Crystal & Symmetry & Theory & Bulk modulus B [GPa] \\
\hline
Cu$_{4}$PtO$_{5}$ & P4$_{2}$/m & r2SCAN+U+rVV10 & 177 \\